Computed values

SnSSe (P2/m), sheet, 5 layers
functional: PBE+D3(BJ)
electron affinity (EA): 5.32 eV

Au2ZnSiO4 (P-3m1, no. 164), N_{O} center (3-fold site), 25% N
functional: PBE+D3(BJ)
remark: doubtful
density of electronic states g(E) within roughly 0.4 eV on either side of the Fermi level: 0.391 states/eV per atom